{"formula": "H-covered GaP(001)-2×2", "case": "neutral Ge atom on Ga's site, one H on each dimer, 1.18 nm² cell", "xc": "rev-vdW-DF2//r2SCAN+rVV10", "remark": "r2SCAN+rVV10 missed its lab check", "segregation energy from the tenth atomic layer to the second atomic layer (negative if favourable) [eV]": -0.39, "segregation energy from the tenth atomic layer to the fourth atomic layer (negative if favourable) [eV]": -0.13, "segregation energy from the tenth atomic layer to the sixth atomic layer (negative if favourable) [eV]": -0.04, "segregation energy from the tenth atomic layer to the eighth atomic layer (negative if favourable) [eV]": -0.06}